Calculated properties

Within HSE06, a nearest-neighbor In_Ge–V_Ge pair in Ge (at the measured lattice, charge 0, spin 1/2, about C2h symmetry, nucleus: Ge with 4 Ge at 2.45 to 2.49 Å, 2.49 Å from the atom with the most spin, mean of 2 alike) (remark: probably depends on the cell's size; sensitive to the k-mesh; rough, as it's sensitive to the k-mesh; the isotropic part lacks core polarization) is found to have an isotropic ⁷³Ge hyperfine constant of -7.17 MHz and a ⁷³Ge axial hyperfine parameter b (defined by A∥ = a + 2b) of -0.33 MHz.
Sc_Ge in argutite (GeO2) (charge 0, spin 1/2, about Cs symmetry, nucleus: Ge with 6 O at 1.88 to 1.91 Å, 4.32 Å from the atom with the most spin, mean of 2 alike) was studied in r2SCAN on HSE06 geometries (remark: the isotropic part lacks core polarization), where its isotropic ⁷³Ge hyperfine constant equals 1.84 MHz and its ⁷³Ge axial hyperfine parameter b (defined by A∥ = a + 2b) equals -0.02 MHz.